Simulation summary

LuWN3 (C2/m)
functional: DFT-r2SCAN
V/N: 13.9 Å³ per atom

Cu4BeS5 (R3m)
functional: PET-OMat-S (machine-learned potential)
V/N: 17.0 Å³ per atom

Ni4BSi (P4/mmm)
functional: PET-OMat-S (machine-learned potential)
V/N: 10.9 Å³ per atom

La2Ni3MnSn4 (P-4m2)
functional: DFT-PBEsol
remark: not the ground state
V/N: 20.3 Å³ per atom